α-quartz SiO2(10-10) with 7.6 vicinal silanols per nm², etch step (*O)Si(OH)3 + H2O(g) → *OH + Si(OH)4(g) (H2O breaking the last Si-O back bond, with a neighbouring group of the surface as the proton's relay; once the site has reacted with 2 H2O), 1.31 nm² cell
functional: transition-state theory on RPBE//r²SCAN+rVV10
remark: r2SCAN+rVV10 missed its lab check on barriers
log base 10 of the number of barrier crossings per second per open site from the gas at 25 °C and 1 Torr: -27.0
log base 10 of the number of barrier crossings per second per open site from the gas at 250 °C and 1 Torr: -14.9
log base 10 of the number of barrier crossings per second per open site from the gas at 600 °C and 1 Torr: -8.4
log₁₀[k(25 °C)/s⁻¹] for reaction from the adsorbed complex: -20.6
log₁₀[k(250 °C)/s⁻¹] for reaction from the adsorbed complex: -6.4
log₁₀[k(600 °C)/s⁻¹] for reaction from the adsorbed complex: 1.1

bare rutile TiO2(110), ligand transfer O* + COF2 → O-COF* + F*, which hands F to a top Ti atom (originally bonded to 5 O), 1.15 nm² cell
functional: transition-state theory on HSE06-D3(BJ)//r²SCAN+rVV10
remark: not checked against measurements; sensitive to the slab's thickness
log10 of the rate in s⁻¹ at which a free site reacts over the barrier with the gas at 1 Torr, 250 °C: 1.0
log10 of the rate in s⁻¹ at which a free site reacts over the barrier with the gas at 1 Torr, 350 °C: 0.7
log10 of the rate coefficient in s⁻¹ for crossing the activation barrier from the adsorbed state, 150 °C: 1.0
log10 of the rate coefficient in s⁻¹ for crossing the activation barrier from the adsorbed state, 250 °C: 3.2
log10 of the rate coefficient in s⁻¹ for crossing the activation barrier from the adsorbed state, 350 °C: 4.7

Si(110) with a monolayer of H (one on each outermost Si atom), etch step (*Si)(*SiH)Si(OH)2 + HF(g) → (*Si)SiF(OH)2 + *SiH2 (HF breaking the Si-Si chain bond; once the site has reacted with 1 H2O), 1.25 nm² cell
functional: transition-state theory on rev-vdW-DF2//r²SCAN+rVV10
remark: r2SCAN+rVV10 missed its lab check on barriers
log base 10 of the number of barrier crossings per second per open site from the gas at 25 °C and 1 Torr: -13.5
log base 10 of the number of barrier crossings per second per open site from the gas at 250 °C and 1 Torr: -6.6
log base 10 of the number of barrier crossings per second per open site from the gas at 600 °C and 1 Torr: -2.8
log₁₀[k(25 °C)/s⁻¹] for reaction from the adsorbed complex: -11.7
log₁₀[k(250 °C)/s⁻¹] for reaction from the adsorbed complex: -1.3
log₁₀[k(600 °C)/s⁻¹] for reaction from the adsorbed complex: 4.3

clean (111) surface of Pt, reaction O2 → O* + O* (dissociative adsorption), 1.07 nm² cell
functional: transition-state theory on RPBE//r²SCAN+rVV10
remark: r2SCAN+rVV10 missed its lab check on barriers; its electronic state is in doubt
decadic logarithm of the rate per available site in 1/s, from the gas phase over the barrier, at 1 Torr and 200 °C: -3.4
decadic logarithm of the rate per available site in 1/s, from the gas phase over the barrier, at 1 Torr and 300 °C: -2.4
decadic logarithm of the rate per available site in 1/s, from the gas phase over the barrier, at 1 Torr and 400 °C: -1.7

H-terminated InN(000-1), reaction In(CH3)3(g) + H* → In(CH3)2* + CH4(g) (exchange with a surface group; the molecule's C atom bonds to the surface group's H atom, and the rest of the molecule stays on the surface) at a surface N atom, H on three top atoms in four, 1.30 nm² cell
functional: transition-state theory on RPBE//r²SCAN+rVV10
remark: not checked against measurements
decadic logarithm of the rate per available site in 1/s, from the gas phase over the barrier, at 1 Torr and 400 °C: -5.2
decadic logarithm of the rate per available site in 1/s, from the gas phase over the barrier, at 1 Torr and 550 °C: -4.1
decadic logarithm of the rate per available site in 1/s, from the gas phase over the barrier, at 1 Torr and 700 °C: -3.3
lg(k/s⁻¹), adsorbed state → TS, at 400 °C: 5.2
lg(k/s⁻¹), adsorbed state → TS, at 550 °C: 6.8
lg(k/s⁻¹), adsorbed state → TS, at 700 °C: 7.9

NH2/NH-terminated β-Si3N4(0001) (6.0 and 6.0 nm⁻², respectively), etch step (*N)HfF3 + HCl(g) → *NH + HfClF3(g) (HCl breaking the last Hf-N back bond; once the site has reacted with 2 HF; Hf in place of the reacting Si atom; the site also has a dative bond to *NH2), 1.50 nm² cell
functional: transition-state theory on ωB97M-V//r²SCAN+rVV10
remark: r2SCAN+rVV10 missed its lab check on barriers; a higher saddle may lie on the way
log10 of the rate in s⁻¹ at which a free site reacts over the barrier with the gas at 1 Torr, 250 °C: -6.3
log10 of the rate in s⁻¹ at which a free site reacts over the barrier with the gas at 1 Torr, 600 °C: -3.0
log10 of the rate coefficient in s⁻¹ for crossing the activation barrier from the adsorbed state, 25 °C: -16.3
log10 of the rate coefficient in s⁻¹ for crossing the activation barrier from the adsorbed state, 250 °C: -3.9
log10 of the rate coefficient in s⁻¹ for crossing the activation barrier from the adsorbed state, 600 °C: 2.8

Ge(001) surface with a 2×1 surface unit cell and H termination, reaction Si3H8(g) + H* → SiH3* + Si2H6(g) (exchange with a surface group; the two bonds swap partners) at a surface Sn atom next to Ge, 2.56 nm² cell
functional: transition-state theory on rev-vdW-DF2//r²SCAN+rVV10
remark: not checked against measurements
decadic logarithm of the rate per available site in 1/s, from the gas phase over the barrier, at 1 Torr and 300 °C: -10.2
decadic logarithm of the rate per available site in 1/s, from the gas phase over the barrier, at 1 Torr and 400 °C: -8.4
decadic logarithm of the rate per available site in 1/s, from the gas phase over the barrier, at 1 Torr and 500 °C: -7.1
lg(k/s⁻¹), adsorbed state → TS, at 300 °C: -1.2
lg(k/s⁻¹), adsorbed state → TS, at 400 °C: 0.9
lg(k/s⁻¹), adsorbed state → TS, at 500 °C: 2.5

clean (111) surface of Cu, reaction CoCp(CO)2 → Co(C5H5)(CO)* + CO* (dissociative adsorption), 0.88 nm² cell
functional: transition-state theory on rev-vdW-DF2//r²SCAN+rVV10
remark: r2SCAN+rVV10 missed its lab check on barriers; a structure isn't fully relaxed
decadic logarithm of the rate per available site in 1/s, from the gas phase over the barrier, at 1 Torr and 400 °C: 4.5
lg(k/s⁻¹), adsorbed state → TS, at 100 °C: 9.0
lg(k/s⁻¹), adsorbed state → TS, at 200 °C: 9.8
lg(k/s⁻¹), adsorbed state → TS, at 300 °C: 10.3
lg(k/s⁻¹), adsorbed state → TS, at 400 °C: 10.7

H-terminated diamond(100)-(2×1) with one H per dimer atom, etch step (*C)CH3 + H(g) → *C• + CH4(g) (H• breaking the last C-C back bond; once the site has reacted with 2 H2), 1.01 nm² cell
functional: transition-state theory on RPBE//r²SCAN+rVV10
remark: r2SCAN+rVV10 missed its lab check on barriers; semilocal DFT tends to lower or remove radicals' barriers
log10 of the rate in s⁻¹ at which a free site reacts over the barrier with the gas at 1 Torr, 25 °C: -1.2
log10 of the rate in s⁻¹ at which a free site reacts over the barrier with the gas at 1 Torr, 250 °C: 1.7
log10 of the rate in s⁻¹ at which a free site reacts over the barrier with the gas at 1 Torr, 600 °C: 3.3

bare InP(110) surface, etch step CH3Cl(g) → CH3 (on 1 P) + Cl (on 1 In) (CH3Cl breaking its C-Cl bond), 1.47 nm² cell
functional: transition-state theory on rev-vdW-DF2//r²SCAN+rVV10
remark: not checked against measurements
log10 of the rate in s⁻¹ at which a free site reacts over the barrier with the gas at 1 Torr, 25 °C: 0.4
log10 of the rate in s⁻¹ at which a free site reacts over the barrier with the gas at 1 Torr, 250 °C: 1.1
log10 of the rate in s⁻¹ at which a free site reacts over the barrier with the gas at 1 Torr, 600 °C: 1.6
log10 of the rate coefficient in s⁻¹ for crossing the activation barrier from the adsorbed state, 25 °C: 3.5
log10 of the rate coefficient in s⁻¹ for crossing the activation barrier from the adsorbed state, 250 °C: 7.2
log10 of the rate coefficient in s⁻¹ for crossing the activation barrier from the adsorbed state, 600 °C: 9.2

H-terminated Si0.5Ge0.5(100)-(2×1) with one H per dimer atom, reaction Si-H* + InMe3 → Si-InMe2* + CH4 (ligand exchange on a hydrogen-ended surface), 1.22 nm² cell
functional: transition-state theory on RPBE//r²SCAN+rVV10
remark: not checked against measurements; one random arrangement of the alloy
decadic logarithm of the rate per available site in 1/s, from the gas phase over the barrier, at 1 Torr and 100 °C: -21.5
decadic logarithm of the rate per available site in 1/s, from the gas phase over the barrier, at 1 Torr and 200 °C: -17.0
decadic logarithm of the rate per available site in 1/s, from the gas phase over the barrier, at 1 Torr and 300 °C: -14.0
decadic logarithm of the rate per available site in 1/s, from the gas phase over the barrier, at 1 Torr and 400 °C: -11.9

bare InAs(110) surface, etch step SF4(g) → 2 F (each on 1 In) + SF2 (on 1 As) (SF4 breaking its S-F bond), 1.57 nm² cell
functional: transition-state theory on HSE06-D3(BJ)//r²SCAN+rVV10
remark: not checked against measurements; the saddle may be that of another motion
log10 of the rate in s⁻¹ at which a free site reacts over the barrier with the gas at 1 Torr, 250 °C: 4.4
log10 of the rate in s⁻¹ at which a free site reacts over the barrier with the gas at 1 Torr, 600 °C: 3.2
log₁₀ k at 25 °C (k in s⁻¹, from the initial state): 9.2
log₁₀ k at 250 °C (k in s⁻¹, from the initial state): 10.5
log₁₀ k at 600 °C (k in s⁻¹, from the initial state): 11.2